Simulation summary

Zr₃CN₂ in P6̄2m by PET-OMAD-S (machine-learned potential) → energy of formation -1.1 eV/atom
Cd₂Hg₂Se₃Te in R3m by PET-OMAD-S (machine-learned potential) → volume 30 Å³/atom
Cd3In2GaSb3S3 in Cm by r2SCAN → energy of formation -0.5 eV/atom
YCd₂SbO₆ in R3 by MACE-MPA-0 (machine-learned potential) → elastic constant C44 62.08 GPa, Poisson's ratio (Hill average) 0.315, longitudinal speed of sound in a polycrystal 5.806 km/s, transverse speed of sound in a polycrystal 3.019 km/s, elastic Debye temperature 421.0 K